Calculated properties

Q: What does a mean-field microkinetic model on rev-vdW-DF2 (worse than guessing on published processes) give for thermal ALD of molybdenum films on Mo(110) from MoO2F2, with (CH3)3CNH2 as the second reactant (doses: 10 Pa for 2 s then 100 Pa for 10 s, with 5 s purges) (remark: this model missed its lab check; saturation is unsure, as dense layers rebuild the surface; no growth of Mo; that may be false, as this functional puts deposition too far uphill)?
A: The net per-cycle Mo growth at 100 °C is 0.00 atoms/nm² and the net per-cycle Mo growth at 200 °C is 0.00 atoms/nm².